| formula | symmetry | case | method | remark | result |
|---|---|---|---|---|---|
| CoAuSn₂ | P-3m1, No. 164 | - | vdW-DF | - | density of states N(E) averaged over approximately EF ± 0.2 eV 0.713 states/eV per atom; mean Fermi velocity ⟨vF⟩ 5.080 10⁵ m/s; Hill-averaged shear modulus GH 32.14 GPa; Young's modulus E in the Hill approximation 85.40 GPa; single-crystal elastic constant C11 120.2 GPa; single-crystal elastic constant C12 66.14 GPa |
| NbIr₂ | P6/mmm, No. 191 | - | LDA | - | density of states N(E) averaged over approximately EF ± 0.2 eV 1.058 states/eV per atom; mean Fermi velocity ⟨vF⟩ 4.885 10⁵ m/s |
| Cu₄Al₃ | C2/m, No. 12 | - | HSE | - | density of states N(E) averaged over approximately EF ± 0.2 eV 0.207 states/eV per atom |
| Co₂AgNi₅ | P2, No. 3 | - | BLYP | - | density of states N(E) averaged over approximately EF ± 0.2 eV 1.246 states/eV per atom; spin polarization ratio near the Fermi energy -74.64 %; highest spin magnetic moment among all atomic sites 1.685 μB |
| YTe | P-6m2 | - | r²SCAN | - | density of states N(E) averaged over approximately EF ± 0.2 eV 1.325 states/eV per atom; mean Fermi velocity ⟨vF⟩ 2.748 10⁵ m/s |
| YAuGa | C2/m, No. 12 | - | GGA-PBEsol | - | density of states N(E) averaged over approximately EF ± 0.2 eV 0.400 states/eV per atom; Hill-averaged shear modulus GH 51.53 GPa; Young's modulus E in the Hill approximation 132.5 GPa; isotropic Poisson ratio (VRH) 0.286; longitudinal wave velocity of the polycrystalline aggregate 4.189 km/s; transverse elastic wave velocity in the polycrystal 2.293 km/s |
| Sr₂CoO₃H | Immm, No. 71 | - | r²SCAN+rVV10 | - | density of states N(E) averaged over approximately EF ± 0.2 eV 0.241 states/eV per atom; spin polarization ratio near the Fermi energy -48.74 %; highest spin magnetic moment among all atomic sites 1.522 μB |
| SrMg₂Ag₄ | I4/mmm, No. 139 | - | HSE | doubtful | density of states N(E) averaged over approximately EF ± 0.2 eV 0.219 states/eV per atom |
| Po₃P₂ | R-3m, No. 166 | - | r²SCAN+D3(BJ) | - | density of states N(E) averaged over approximately EF ± 0.2 eV 0.112 states/eV per atom |
| CoNi₃Cu₄ | R3m, No. 160 | - | GGA-PBEsol | - | density of states N(E) averaged over approximately EF ± 0.2 eV 0.983 states/eV per atom; spin polarization ratio near the Fermi energy -53.33 %; highest spin magnetic moment among all atomic sites 1.592 μB |
| MgCo₂Pb | P4/mmm, No. 123 | - | mBEEF | - | density of states N(E) averaged over approximately EF ± 0.2 eV 0.519 states/eV per atom; mean Fermi velocity ⟨vF⟩ 2.488 10⁵ m/s |
| Fe5PtCoNi3 | P4mm | - | GGA-PBEsol | - | density of states N(E) averaged over approximately EF ± 0.2 eV 0.860 states/eV per atom; spin polarization ratio near the Fermi energy -49.32 %; highest spin magnetic moment among all atomic sites 2.673 μB |
| Mg₂Pd₆B | Fm-3m, No. 225 | -1.5% uniaxial strain along [110] | MS-PBEl | - | density of states N(E) averaged over approximately EF ± 0.2 eV 0.420 states/eV per atom; elastic strain energy 1.810 meV/atom; stress along the uniaxial loading direction (positive for tension) -2.652 GPa |
| SnTaMoS6 | P3m1 | at 3 GPa | HSE | - | density of states N(E) averaged over approximately EF ± 0.2 eV 0.207 states/eV per atom |
| CrVZrN₃ | P3m1, No. 156 | +1.5% biaxial strain in the (0001) plane, other dimensions held | r²SCAN | - | density of states N(E) averaged over approximately EF ± 0.2 eV 0.451 states/eV per atom; spin polarization ratio near the Fermi energy 54.13 %; highest spin magnetic moment among all atomic sites 2.598 μB |
| ZnRhTe | F-43m, No. 216 | - | SOGGA | - | density of states N(E) averaged over approximately EF ± 0.2 eV 0.456 states/eV per atom; mean Fermi velocity ⟨vF⟩ 6.484 10⁵ m/s; Hill-averaged shear modulus GH 21.98 GPa; Young's modulus E in the Hill approximation 62.36 GPa; single-crystal elastic constant C11 153.4 GPa; single-crystal elastic constant C12 114.8 GPa |